B1 P2 Ti6 (P-62m), (10-10) face, 5.6 Å film; GGA-PBEsol; work function: 3.93 eV